Calculated properties

1. cubic Sc4C3 (I-43d), point defect Bi_{Sc}, 1 in 16: WC (remark: doubtful: it includes the strain energy of another functional's geometry) substitution energy E_sub 4.24 eV
2. monoclinic RhAu2Bi4 (C2/m), point defect Rh_{Au}× (next to 2 Au and 6 Bi), 28-atom cell: BEEF-vdW mean density of states in a window of roughly ±0.4 eV centred on EF 0.495 states/eV per atom
3. orthorhombic TaVO5 (Pmc21): SCAN+rVV10 calculated largest energy gap near the Fermi level 1.850 eV, calculated highest occupied to lowest unoccupied eigenvalue gap 1.850 eV
4. CaSc4Zn5 (P4/mmm), (101) surface, 6.6 Å film: r2SCAN+D3(BJ) surface energy σ 1.72 J/m2
5. tetragonal TiGeO4(100) surface (I-4m2), 7.4 Å film: DFT (LDA) (remark: doubtful: it includes the strain energy of another functional's geometry) surface energy σ 1.02 J/m2
6. Ga2BiSb (P-4m2): DFT-r2SCAN mean atomic volume 30.4 A^3/atom
7. rhombohedral CuGeAsSe (R3m): r2SCAN+SOC mean density of states in a window of roughly ±0.2 eV centred on EF 0.129 states/eV per atom
8. monoclinic Ca3Au9Sn2 (C2/m), point defect V_{Au}× (next to 4 Au and 4 Sn), 28-atom cell: DFT-r2SCAN mean density of states in a window of roughly ±0.4 eV centred on EF 0.358 states/eV per atom
9. cubic Pt7Al (Fm-3m), point defect Hg_{Al}, 1 in 4: DFT-r2SCAN unit-cell edge length a 7.869 Å, average distance from the dopant site to its 12 nearest neighbors 2.859 Å, ΔV_atom/V_atom 1.189 %
10. ZrTiSb2 (P21), (100) surface, 11.0 Å film: DFT-PBEsol work function Φ 3.91 eV
11. monoclinic Mo9NiSi6 (C2), point defect V_{Mo}× (15-fold site), 32-atom cell, from the pure elements: optPBE-vdW (remark: doubtful: it includes the strain energy of another functional's geometry) defect formation energy 1.60 eV
12. hexagonal Cd3S2Te(10-10) surface (P63mc), 3.7 Å film: DFT-r2SCAN calculated band-gap energy 1.79 eV
13. Sc10Ge3As3 (P-62m): DFT-r2SCAN mean density of states in a window of roughly ±0.4 eV centred on EF 0.670 states/eV per atom
14. trigonal TiPtSe3Te (P3m1), point defect Rh_{Pt}, 1 in 4: optB88-vdW mean density of states in a window of roughly ±0.4 eV centred on EF 0.573 states/eV per atom
15. orthorhombic NbRu4CuAl4 (Amm2): MACE-MPA-0 (machine-learned potential) mean atomic volume 14.1 A^3/atom
16. ZrSnS2Se2 (Cm): DFT-HSE06 calculated largest energy gap near the Fermi level 0.620 eV, calculated highest occupied to lowest unoccupied eigenvalue gap 0.620 eV